Calculated properties

At the transition-state theory with Eckart tunneling on r2SCAN-D4//ωB97X-D3(BJ) level, the formation of RuH(dmbd)F(CO)2 by gas-phase oxidative addition of HF to Ru(dmbd)(CO)2 (dmbd: 2,3-dimethylbutadiene) (remark: the same calculation in ωB97M-V missed its lab check on rates; part of the path wasn't followed, so the barrier may be higher; may be far slower at low pressure) shows a log₁₀ of the second-order rate constant (cm³ molecule⁻¹ s⁻¹) in the infinite-pressure limit at 100 °C of -22.0, a log₁₀ of the second-order rate constant (cm³ molecule⁻¹ s⁻¹) in the infinite-pressure limit at 200 °C of -20.2, a log₁₀ of the second-order rate constant (cm³ molecule⁻¹ s⁻¹) in the infinite-pressure limit at 300 °C of -18.9 and a log₁₀ of the second-order rate constant (cm³ molecule⁻¹ s⁻¹) in the infinite-pressure limit at 400 °C of -18.0.